Computed values

formula	system	theory	remark	BE(Co 2p3/2) relative to the Fermi edge with single-line experimental calibration [eV]
CoSi2(111) without adsorbates, its outer trilayer consisting of one Co plane between two Si planes	surface Co atom (bonded to 7 Si, and to S of the adsorbate; 0.2 Å below the adsorbate-free surface's top heavy atom) beside intact adsorbed SOCl2, surface coverage 0.91 nm⁻²	RPBE ΔSCF on r2SCAN+rVV10 geometries	its lab check passed, but had no case like this; its calibration, in a metal, may not carry over; at best metastable, as a reacted form is lower	778.69